Simulation summary

With r²SCAN on HSE06 geometries, we obtain for a W atom occupying a Hf lattice site complexed with a vacancy on the O sublattice in monoclinic hafnium oxide (space group P21/c) (charge +1, spin 1/2, on the O site with 4 Hf at a mean 2.20 Å, about C1 symmetry, nucleus: Hf with 6 O at 2.03 to 2.25 Å, 3.38 Å from the atom with the most spin) a local spin population from Voronoi analysis of -0.011 electrons.
With r²SCAN on HSE06 geometries, we obtain for a Cl atom occupying a C lattice site complexed with a P atom occupying a Si lattice site in 4H-silicon carbide (4H polytype, charge -1, spin 1/2, on the hexagonal site of C and the quasi-cubic site of Si, about C1 symmetry, nucleus: Si with 3 C at 1.83 to 1.84 Å and 1 Cl at 2.41 Å, with the most spin) a local spin population from Voronoi analysis of 0.297 electrons.